Simulation summary

GaBP2 (11-20) surface [P3m1, trigonal], 7.0 Å film
functional: PBEsol
computed smallest direct gap: 1.129 eV

ordered Ga0.8Al0.2P (100) surface [I-4m2, tetragonal], 5.8 Å film
functional: PBE+D3(BJ)
computed smallest direct gap: 0.701 eV

cassiterite (tin dioxide), (001) face, 4.8 Å film
functional: HSE06@PBE
computed smallest direct gap: 2.279 eV
experimental value: SnO2 (P42/mnm): band gap 3.7 eV (n-type)

ordered Mg0.5Zn0.5Se (11-20) surface [P3m1, trigonal], 6.1 Å film
functional: PBE+D4
computed smallest direct gap: 2.533 eV

Al3PAs2 (100) surface [I-4m2, tetragonal], 4.0 Å film
functional: HSE06@PBE
computed smallest direct gap: 3.010 eV

GaSbSe2Te [R3m, rhombohedral], 2D sheet, 2 layers
functional: r²SCAN+D3(BJ)
remark: doubtful: the gap is so narrow that the bands may be crossed or inverted
computed smallest direct gap: 0.776 eV

Sb2S3 [R-3m], sheet, 3 layers
functional: HSE06@PBE
computed smallest direct gap: 0.723 eV
experimental value: bulk Sb2S3 (Pnma): smallest direct gap 1.72 eV (single crystal, direct, optical absorption)

sylvite (potassium chloride), (001) face, 15.6 Å film
functional: PBE0@PBE
computed smallest direct gap: 7.051 eV
experimental value: bulk KCl (Fm-3m): band gap 8.2 eV